DFT results

| formula | symmetry | case | method | remark | formation energy [eV] |
|---|---|---|---|---|---|
| MgInCl3 | Pm-3m | neutral Mg-on-In antisite, 40-atom cell, from the pure elements | DFT (PBEsol) | doubtful: the cell's symmetry or starting geometry may have kept it from a lower structure | 0.7 |